Simulation summary

crystal, system, functional, "shortest oxygen–tungsten distance, from the molecule to the surface [angstrom]", "shortest aluminum–tungsten distance, from the molecule to the surface [angstrom]", Al height of the precursor above the pristine layer's top heavy atom [angstrom]
clean W(110) surface, "isopropoxodimethylaluminium adsorbed on a full inhibitor layer of aniline (bound by aniline → C6H6N* + ½ H2; 2.0 per nm²), lateral cell area: 1.48 nm²", r2SCAN+rVV10, 2.24, 2.79, 0.0